Calculated properties

crystal; space group; method; ΔEg (smallest vertical gap minus band gap, HSE06 with SOC) [eV]; HSE06 band gap reduction due to spin-orbit coupling [eV]
GaB₄As₅; C2; HSE06 with spin-orbit coupling; 0.16; 0.06
SrPdTe; P213; HSE06 with spin-orbit coupling; 0.00; 0.14
SrMgCdP2; P21/m; HSE06 with spin-orbit coupling; 0.10; 0.01
ordered In₀.₂₅Al₀.₇₅Sb; Pmm2; HSE06 with spin-orbit coupling; 0.05; 0.11
InSe₃; P1; HSE06 with spin-orbit coupling; 0.09; 0.07
β-InSe; P6₃/mmc; HSE06 with spin-orbit coupling; 0.00; 0.03
Te4S5; C2; HSE06 with spin-orbit coupling; 0.21; 0.03
Zn₃BeTe₄; Cmcm; HSE06 with spin-orbit coupling; 0.25; 0.27
CsKSn₂O₃; R3̄m; HSE06 with spin-orbit coupling; 0.00; 0.09
PdSeS; P2₁/c; HSE06 with spin-orbit coupling; 0.74; 0.00
Be₄AlSi₂C₄N; P3m1; HSE06 with spin-orbit coupling; 1.78; 0.00
Cs₃CaSn₂Br₉; P3̄c1; HSE06 with spin-orbit coupling; 0.00; 0.13
Lu₂AgCuS₄; P3m1; HSE06 with spin-orbit coupling; 0.39; 0.02
NiHf₃S₆; P2₁/m; HSE06 with spin-orbit coupling; 0.11; 0.00
Cu₂GaBTe₄; I4̄2m; HSE06 with spin-orbit coupling; 0.05; 0.23